Simulation summary

compound  symmetry  case  functional  remark  result
CuO  -  sheet  DFT-LDA  -  mean distance to the nearest neighbour 1.912 Å; height between the outermost atoms 2.672 Å; lattice constant a 2.704 Å; mean distance from the Cu site to its 5 nearest neighbours 2.062 Å
SnCdS2  -  sheet  r2SCAN meta-GGA  -  mean distance to the nearest neighbour 2.495 Å; height between the outermost atoms 3.121 Å; lattice constant a 3.872 Å; lattice constant b 11.08 Å; mean distance from the S site to its 3 nearest neighbours 2.554 Å
Ru3Pt  Pm-3m  on the lattice of Fe3Pt  DFT (PBEsol)  -  mean distance to the nearest neighbour 2.597 Å; mean distance from the Ru site to its 12 nearest neighbours 2.597 Å
Al2TaNbN4O2  P1  -2.4% uniaxial strain along [100], other dimensions held  DFT (PBE)  -  mean distance to the nearest neighbour 1.829 Å; shortest distance from N to its first shell of neighbours 1.852 Å; longest distance from N to its first shell of neighbours 1.969 Å
rutile MoO2  P42/mnm  +3.6% uniaxial strain along [001], other dimensions held  DFT (PBE)  -  mean distance to the nearest neighbour 2.025 Å; shortest distance from Mo to its first shell of neighbours 2.025 Å; longest distance from Mo to its first shell of neighbours 2.090 Å
Au5Ag6In3  P3m1  -2.25% biaxial strain in the (0001) plane, other dimensions held  DFT (PBEsol)  -  mean distance to the nearest neighbour 2.852 Å; shortest distance from Ag to its first shell of neighbours 2.809 Å; longest distance from Ag to its first shell of neighbours 2.935 Å
ZrTiCrC  P-6m2  on the lattice of ZrTiMoC  DFT (PBEsol)  -  mean distance to the nearest neighbour 2.347 Å; mean distance from the Cr site to its 12 nearest neighbours 2.981 Å
trigonal Se  P3221  +1% biaxial strain in the (0001) plane, other dimensions held  r²SCAN+D3(BJ)  -  mean distance to the nearest neighbour 2.382 Å; shortest distance from Se to its first shell of neighbours 2.382 Å; longest distance from Se to its first shell of neighbours 2.382 Å
PdNiSi2  Pmn21  +1.8% shear strain between [001] and [100]  DFT (PBE)  -  mean distance to the nearest neighbour 2.352 Å; shortest distance from Ni to its first shell of neighbours 2.349 Å; longest distance from Ni to its first shell of neighbours 2.850 Å
cubic Mg2Sn  -  on the lattice of Mg2Pb  DFT (PBEsol)  -  mean distance to the nearest neighbour 2.958 Å; mean distance from the Sn site to its 8 nearest neighbours 2.958 Å
Sc3InN4  Cmmm  +2.4% biaxial strain in the (001) plane, other dimensions held  DFT (PBEsol)  -  mean distance to the nearest neighbour 2.264 Å; shortest distance from N to its first shell of neighbours 2.242 Å; longest distance from N to its first shell of neighbours 2.391 Å
4H-BaMnO3  -  +3% biaxial strain in the (11-20) plane, other dimensions held  DFT (PBEsol)  not the ground state  mean distance to the nearest neighbour 2.109 Å; shortest distance from Mn to its first shell of neighbours 1.913 Å; longest distance from Mn to its first shell of neighbours 1.984 Å
CsHgCl3  Pm-3m  on the lattice of CsPbCl3  DFT (PBE)  -  mean distance to the nearest neighbour 3.106 Å; mean distance from the Hg site to its 6 nearest neighbours 2.868 Å
W2ZrS6  P3m1  -1.5% biaxial strain in the (0001) plane, other dimensions held  PBE+D3(BJ)  -  mean distance to the nearest neighbour 2.445 Å; shortest distance from W to its first shell of neighbours 2.418 Å; longest distance from W to its first shell of neighbours 2.421 Å
HfVSe4  -  two-dimensional crystal, on the lattice of HfVS4  DFT (PBEsol)  -  mean distance to the nearest neighbour 2.515 Å; height between the outermost atoms 3.327 Å; mean distance from the Se site to its 3 nearest neighbours 2.549 Å
Bi4S3Te3  -  sheet, +0.8% biaxial strain in its plane  DFT (PBEsol)  -  mean distance to the nearest neighbour 2.847 Å; height between the outermost atoms 7.719 Å; shortest distance from S to its first shell of neighbours 2.699 Å; longest distance from S to its first shell of neighbours 3.184 Å
MgCdZn2O4  P3m1  +2.25% biaxial strain in the (0001) plane, other dimensions held  r2SCAN meta-GGA  -  mean distance to the nearest neighbour 2.025 Å; shortest distance from Cd to its first shell of neighbours 2.165 Å; longest distance from Cd to its first shell of neighbours 2.260 Å
SnGe2Se3  Cm  +1.6% biaxial strain in the (001) plane, other dimensions held  DFT (PBE)  -  mean distance to the nearest neighbour 2.689 Å; shortest distance from Se to its first shell of neighbours 2.615 Å; longest distance from Se to its first shell of neighbours 3.258 Å
PdZn3  P-6m2  on the lattice of PdAg3  DFT (PBEsol)  -  mean distance to the nearest neighbour 2.713 Å; mean distance from the Zn site to its 12 nearest neighbours 2.861 Å
WMoGeSi3  Amm2  -2.25% uniaxial strain along [010], other dimensions held  DFT (PBE)  -  mean distance to the nearest neighbour 2.597 Å; shortest distance from Ge to its first shell of neighbours 2.611 Å; longest distance from Ge to its first shell of neighbours 2.674 Å
Pb2AlTaO6  P4/mmm  +3% shear strain between [001] and [110]  DFT (PBEsol)  -  mean distance to the nearest neighbour 2.079 Å; shortest distance from Ta to its first shell of neighbours 1.973 Å; longest distance from Ta to its first shell of neighbours 1.985 Å
Hf3TiSe8  C2/m  +3% shear strain between [100] and [010]  r²SCAN+D3(BJ)  -  mean distance to the nearest neighbour 2.622 Å; shortest distance from Ti to its first shell of neighbours 2.582 Å; longest distance from Ti to its first shell of neighbours 2.587 Å
TiTaO4  Cmmm  +1% biaxial strain in the (100) plane, other dimensions held  DFT (PBEsol)  -  mean distance to the nearest neighbour 2.008 Å; shortest distance from Ti to its first shell of neighbours 1.996 Å; longest distance from Ti to its first shell of neighbours 2.048 Å
W2Mo  Fmmm  +3% uniaxial strain along [100], other dimensions held  DFT (PBE)  -  mean distance to the nearest neighbour 2.773 Å; shortest distance from W to its first shell of neighbours 2.773 Å; longest distance from W to its first shell of neighbours 2.785 Å
Zn6S3SeTe2  P3m1  +1.6% biaxial strain in the (0001) plane, other dimensions held  DFT (PBEsol)  -  mean distance to the nearest neighbour 2.408 Å; shortest distance from Se to its first shell of neighbours 2.444 Å; longest distance from Se to its first shell of neighbours 2.475 Å
GaTaCGe  P3m1  +2% biaxial strain in the (0001) plane, other dimensions held  DFT (PBE)  -  mean distance to the nearest neighbour 2.237 Å; shortest distance from Ga to its first shell of neighbours 2.025 Å; longest distance from Ga to its first shell of neighbours 2.661 Å
RbKTiCl6  F-43m  +1% uniaxial strain along [001], other dimensions held  DFT (PBEsol)  -  mean distance to the nearest neighbour 2.588 Å; shortest distance from Ti to its first shell of neighbours 2.335 Å; longest distance from Ti to its first shell of neighbours 2.339 Å
BaFeO3  P63/mmc  +2.25% shear strain between [1-100] and [11-20]  DFT (PBEsol)  -  mean distance to the nearest neighbour 2.061 Å; shortest distance from Ba to its first shell of neighbours 2.793 Å; longest distance from Ba to its first shell of neighbours 2.998 Å
In5AlP4As2  Cm  +3% biaxial strain in the (001) plane, other dimensions held  DFT (PBEsol)  -  mean distance to the nearest neighbour 2.545 Å; shortest distance from As to its first shell of neighbours 2.527 Å; longest distance from As to its first shell of neighbours 2.665 Å
Li2NbBiO6  R-3  +2.25% biaxial strain in the (0001) plane, other dimensions held  DFT (PBE)  -  mean distance to the nearest neighbour 2.028 Å; shortest distance from O to its first shell of neighbours 2.008 Å; longest distance from O to its first shell of neighbours 2.162 Å
Sn3Ge2Si  Cm  -3.6% uniaxial strain along [100], other dimensions held  r2SCAN meta-GGA  -  mean distance to the nearest neighbour 2.504 Å; shortest distance from Si to its first shell of neighbours 2.361 Å; longest distance from Si to its first shell of neighbours 2.593 Å
ZrSnSe4  -  sheet, +1% uniaxial strain along a shortest lattice vector, other dimensions held  DFT (PBEsol)  -  mean distance to the nearest neighbour 2.687 Å; height between the outermost atoms 3.178 Å; shortest distance from Zr to its first shell of neighbours 2.678 Å; longest distance from Zr to its first shell of neighbours 2.713 Å